Calculated properties

Q: What does rev-vdW-DF2 give for the bimolecular surface step Ni(tmeda)Cl2* + Al* → Ni(tmeda)Cl* + AlCl* on Ni(111) (tmeda: tetramethylethylenediamine) (remark: this method missed its lab check; no saddle was found on the path; further bonds break past the saddle)?
A: The energy of the highest point on the proposed path relative to the reactants adsorbed separately is 0.05 eV.

Q: What does r²SCAN+rVV10//rev-vdW-DF2 give for the reaction Ir(acac)(CO)2* + O* → Ir(CH3C(O)CHC(CH2)O)(CO)2* + OH* on Ir(100) (acac: acetylacetonate) (remark: the same calculation in rev-vdW-DF2 missed its lab check; no saddle was found on the path)?
A: The energy of the highest point on the proposed path relative to the reactants adsorbed separately is 0.72 eV.